{"compound": "amorphous InGaZnO4", "system": "Zn atom (bonded to 5 O; 3.80 Å from the defect) at an O vacancy (charge 0; the missing O was bonded to 1 In, 1 Ga and 1 Zn; nearest metals In at 1.6 Å, Ga at 1.6 Å, Zn at 2.7 Å, Zn at 3.1 Å and Ga at 3.4 Å)", "method": "LAK on r2SCAN geometries", "remark": "such values missed their lab check; a learned potential made the glass", "⁶⁷Zn quadrupole coupling constant (C_Q) [MHz]": 12.1}